Computed values

DFT (PBEsol) run on Q³ α-cristobalite SiO2(101) surface (4.9 SiOH nm⁻²), band of the Si-O stretch of O bonded to Hf and Si (mixed with the Hf-O stretch of O bonded to Hf and Si; one mode per cell) at the reacting site after the step O-HfBr3* + H → O-HfBr2* + HBr (earlier: HfBr4 binds at O-H and loses Br as HBr), 1.6 nm² per periodic cell (remark: not checked against measurements; the product may have lower forms) finished: IR intensity per cell with the field normal to the surface = 260 km/mol